Calculated properties

r2SCAN meta-GGA predicts that Li4ZrS4 (C2/m) has a non-SOC r2SCAN band gap of 1.57 eV.

r2SCAN meta-GGA predicts that CrAu12Zn3 (P4/mmm) has an Au–Au nearest-neighbor distance of 2.86 Å, a minimum Au–Zn interatomic distance of 2.86 Å and a minimum Cr–Au interatomic distance of 2.87 Å.

r2SCAN+U gives Bi4Mn3ScO12 (C2) a Pugh's ductility index (B/G) of 1.64, a longitudinal sound velocity of 4.72 km/s, a transverse speed of sound of 2.74 km/s, an average speed of sound of 3.04 km/s, a Debye temperature of 386 K and a lower limit of lattice thermal conductivity of 1.0 W m-1 K-1.

r2SCAN meta-GGA gives the 119Sn Mössbauer parameters of CaSn (I4/mmm) a Sn Mössbauer isomer shift with respect to CaSnO3 or SnO2 of 2.10 mm/s, an electric quadrupole splitting at the tin nucleus of 1.49 mm/s, a V_zz(Sn) of -17.7 ×10²¹ V/m² and a Sn quadrupolar asymmetry parameter η_Q of 0.31.